Calculated properties

| Crystal | Space group | Case | Functional | Remark | Result |
|---|---|---|---|---|---|
| 4H-silicon carbide | P6₃mc, No. 186 | Ga substituting for Si (Ga_Si), 4H, hexagonal silicon site, -1 charge state, defect density 1e20 cm⁻³, electron-phonon scattering neglected | PBEsol (partly with r2SCAN force constants) + T-matrix and Boltzmann transport | the same calculation in r2SCAN missed its lab check on dopants that give free carriers; from a small supercell, whose images affect the defect strongly | mode-averaged phonon scattering rate at 2 THz due solely to defect-induced mass disorder 0.21 ns⁻¹; mode-averaged phonon scattering rate at 3 THz due solely to defect-induced mass disorder 1.3 ns⁻¹; mode-averaged phonon scattering rate at 4 THz due solely to defect-induced mass disorder 6.0 ns⁻¹; mode-averaged phonon scattering rate at 6 THz due solely to defect-induced mass disorder 110 ns⁻¹; mode-averaged phonon scattering rate at 8 THz due solely to defect-induced mass disorder 92 ns⁻¹; mode-averaged phonon scattering rate at 12 THz due solely to defect-induced mass disorder 50 ns⁻¹ |
| rutile tin dioxide | - | N substituting for O (N_O), defect charge -1, concentration 1e20 cm⁻³, carrier-phonon scattering not included | PBEsol (partly with r2SCAN force constants) + T-matrix and Boltzmann transport | the same calculation in r2SCAN missed its lab check on dopants that give free carriers | mode-averaged phonon scattering rate at 1.5 THz due solely to defect-induced mass disorder 0.00023 ns⁻¹; mode-averaged phonon scattering rate at 2 THz due solely to defect-induced mass disorder 0.00069 ns⁻¹; mode-averaged phonon scattering rate at 3 THz due solely to defect-induced mass disorder 0.0049 ns⁻¹; mode-averaged phonon scattering rate at 4 THz due solely to defect-induced mass disorder 0.028 ns⁻¹; mode-averaged phonon scattering rate at 6 THz due solely to defect-induced mass disorder 0.68 ns⁻¹; mode-averaged phonon scattering rate at 8 THz due solely to defect-induced mass disorder 2.3 ns⁻¹ |
| α-Ga2O3 | R-3c | B on Ga's site, neutral, B relaxed off the site, 1e20 defects/cm³ | PBEsol (partly with r2SCAN force constants) + T-matrix and Boltzmann transport | the same calculation in r2SCAN missed its lab check; the change in the bonds probably reaches beyond the atoms calculated | mode-averaged phonon scattering rate at 1.5 THz due solely to defect-induced mass disorder 0.18 ns⁻¹; mode-averaged phonon scattering rate at 2 THz due solely to defect-induced mass disorder 0.56 ns⁻¹; mode-averaged phonon scattering rate at 3 THz due solely to defect-induced mass disorder 2.9 ns⁻¹; mode-averaged phonon scattering rate at 4 THz due solely to defect-induced mass disorder 13 ns⁻¹; mode-averaged phonon scattering rate at 6 THz due solely to defect-induced mass disorder 48 ns⁻¹; mode-averaged phonon scattering rate at 8 THz due solely to defect-induced mass disorder 50 ns⁻¹ |
| diamond-cubic germanium | - | Te on a lattice site (Te_Ge), defect charge +2, concentration 1e20 cm⁻³, carrier-phonon scattering not included | r2SCAN + T-matrix and Boltzmann transport | this method missed its lab check on dopants that give free carriers | mode-averaged phonon scattering rate at 0.5 THz due solely to defect-induced mass disorder 0.0065 ns⁻¹; mode-averaged phonon scattering rate at 1 THz due solely to defect-induced mass disorder 0.13 ns⁻¹; mode-averaged phonon scattering rate at 1.5 THz due solely to defect-induced mass disorder 1.2 ns⁻¹; mode-averaged phonon scattering rate at 2 THz due solely to defect-induced mass disorder 13 ns⁻¹; mode-averaged phonon scattering rate at 3 THz due solely to defect-induced mass disorder 10 ns⁻¹; mode-averaged phonon scattering rate at 4 THz due solely to defect-induced mass disorder 3.6 ns⁻¹ |
| zinc-blende aluminum antimonide | - | Ga substituting for Al (Ga_Al), uncharged defects, concentration 1×10^20 cm^-3 | PBEsol (partly with r2SCAN force constants) + T-matrix and Boltzmann transport | the same calculation in r2SCAN missed its lab check | mode-averaged phonon scattering rate at 0.5 THz due solely to defect-induced mass disorder 0.011 ns⁻¹; mode-averaged phonon scattering rate at 1 THz due solely to defect-induced mass disorder 0.29 ns⁻¹; mode-averaged phonon scattering rate at 1.5 THz due solely to defect-induced mass disorder 5.6 ns⁻¹; mode-averaged phonon scattering rate at 2 THz due solely to defect-induced mass disorder 8.4 ns⁻¹; mode-averaged phonon scattering rate at 3 THz due solely to defect-induced mass disorder 2.1 ns⁻¹ |
| diamond (carbon) | - | Na on a lattice site (Na_C), 1 × 10^20 defects per cm^3, each with charge +1 and 2 unpaired electrons, no phonon scattering by free carriers | PBEsol (partly with r2SCAN force constants) + T-matrix and Boltzmann transport | the same calculation in r2SCAN missed its lab check on dopants that give free carriers; leaves out scattering by the defect's spin or reorientation; rough, as its spin state depends on the k-points; sensitive to a small gap between the defect's levels | mode-averaged phonon scattering rate at 4 THz due solely to defect-induced mass disorder 0.040 ns⁻¹; mode-averaged phonon scattering rate at 6 THz due solely to defect-induced mass disorder 0.23 ns⁻¹; mode-averaged phonon scattering rate at 8 THz due solely to defect-induced mass disorder 0.86 ns⁻¹; mode-averaged phonon scattering rate at 12 THz due solely to defect-induced mass disorder 8.3 ns⁻¹; mode-averaged phonon scattering rate at 16 THz due solely to defect-induced mass disorder 51 ns⁻¹; mode-averaged phonon scattering rate at 24 THz due solely to defect-induced mass disorder 41 ns⁻¹ |
| bromellite (beryllium oxide) | - | Zn substituting for Be (Zn_Be), uncharged defects, concentration 1×10^20 cm^-3 | PBEsol (partly with r2SCAN force constants) + T-matrix and Boltzmann transport | the same calculation in r2SCAN missed its lab check | mode-averaged phonon scattering rate at 3 THz due solely to defect-induced mass disorder 3.5 ns⁻¹; mode-averaged phonon scattering rate at 4 THz due solely to defect-induced mass disorder 20 ns⁻¹; mode-averaged phonon scattering rate at 6 THz due solely to defect-induced mass disorder 340 ns⁻¹; mode-averaged phonon scattering rate at 8 THz due solely to defect-induced mass disorder 100 ns⁻¹; mode-averaged phonon scattering rate at 12 THz due solely to defect-induced mass disorder 57 ns⁻¹; mode-averaged phonon scattering rate at 16 THz due solely to defect-induced mass disorder 75 ns⁻¹ |
| c-In2O3 | - | Er on In's site, C2-symmetric In site, neutral, 1e20 defects/cm³ | HSE06 (partly with r2SCAN force constants) + T-matrix and Boltzmann transport | the same calculation in r2SCAN missed its lab check | mode-averaged phonon scattering rate at 0.5 THz due solely to defect-induced mass disorder 0.0031 ns⁻¹; mode-averaged phonon scattering rate at 1 THz due solely to defect-induced mass disorder 0.053 ns⁻¹; mode-averaged phonon scattering rate at 1.5 THz due solely to defect-induced mass disorder 0.32 ns⁻¹; mode-averaged phonon scattering rate at 2 THz due solely to defect-induced mass disorder 1.4 ns⁻¹; mode-averaged phonon scattering rate at 3 THz due solely to defect-induced mass disorder 12 ns⁻¹; mode-averaged phonon scattering rate at 4 THz due solely to defect-induced mass disorder 17 ns⁻¹ |
| wurtzite GaN | P63mc | As on N's site, charge +1, 1 unpaired electron, no free-carrier scattering, 1e20 defects/cm³ | PBEsol (partly with r2SCAN force constants) + T-matrix and Boltzmann transport | the same calculation in r2SCAN missed its lab check on dopants that give free carriers; leaves out scattering by the defect's spin or reorientation; rough, as its electronic state depends on the k-points; sensitive to a small gap between the defect's levels | mode-averaged phonon scattering rate at 1 THz due solely to defect-induced mass disorder 0.038 ns⁻¹; mode-averaged phonon scattering rate at 1.5 THz due solely to defect-induced mass disorder 0.21 ns⁻¹; mode-averaged phonon scattering rate at 2 THz due solely to defect-induced mass disorder 0.72 ns⁻¹; mode-averaged phonon scattering rate at 3 THz due solely to defect-induced mass disorder 5.4 ns⁻¹; mode-averaged phonon scattering rate at 4 THz due solely to defect-induced mass disorder 27 ns⁻¹; mode-averaged phonon scattering rate at 6 THz due solely to defect-induced mass disorder 11 ns⁻¹ |
| zinc-blende aluminum arsenide | - | Ti substituting for Al (Ti_Al), defect charge +1, concentration 1e20 cm⁻³, carrier-phonon scattering not included | HSE06 (partly with r2SCAN force constants) + T-matrix and Boltzmann transport | the same calculation in r2SCAN missed its lab check on dopants that give free carriers | mode-averaged phonon scattering rate at 0.5 THz due solely to defect-induced mass disorder 0.0012 ns⁻¹; mode-averaged phonon scattering rate at 1 THz due solely to defect-induced mass disorder 0.023 ns⁻¹; mode-averaged phonon scattering rate at 1.5 THz due solely to defect-induced mass disorder 0.16 ns⁻¹; mode-averaged phonon scattering rate at 2 THz due solely to defect-induced mass disorder 0.84 ns⁻¹; mode-averaged phonon scattering rate at 3 THz due solely to defect-induced mass disorder 7.1 ns⁻¹; mode-averaged phonon scattering rate at 4 THz due solely to defect-induced mass disorder 4.6 ns⁻¹ |
| c-boron nitride | - | Si substituting for B (Si_B), defect charge +1, concentration 1e20 cm⁻³, carrier-phonon scattering not included | r2SCAN + T-matrix and Boltzmann transport | this method missed its lab check on dopants that give free carriers | mode-averaged phonon scattering rate at 3 THz due solely to defect-induced mass disorder 0.045 ns⁻¹; mode-averaged phonon scattering rate at 4 THz due solely to defect-induced mass disorder 0.15 ns⁻¹; mode-averaged phonon scattering rate at 6 THz due solely to defect-induced mass disorder 0.99 ns⁻¹; mode-averaged phonon scattering rate at 8 THz due solely to defect-induced mass disorder 4.5 ns⁻¹; mode-averaged phonon scattering rate at 12 THz due solely to defect-induced mass disorder 71 ns⁻¹; mode-averaged phonon scattering rate at 16 THz due solely to defect-induced mass disorder 82 ns⁻¹ |
| cubic boron arsenide | - | C substituting for B (C_B), defect charge +1, concentration 1e20 cm⁻³, carrier-phonon scattering not included | r2SCAN + T-matrix and Boltzmann transport | this method missed its lab check on dopants that give free carriers | mode-averaged phonon scattering rate at 1.5 THz due solely to defect-induced mass disorder 5.7e-05 ns⁻¹; mode-averaged phonon scattering rate at 2 THz due solely to defect-induced mass disorder 0.00019 ns⁻¹; mode-averaged phonon scattering rate at 3 THz due solely to defect-induced mass disorder 0.0011 ns⁻¹; mode-averaged phonon scattering rate at 4 THz due solely to defect-induced mass disorder 0.0049 ns⁻¹; mode-averaged phonon scattering rate at 6 THz due solely to defect-induced mass disorder 0.015 ns⁻¹; mode-averaged phonon scattering rate at 8 THz due solely to defect-induced mass disorder 0.0032 ns⁻¹ |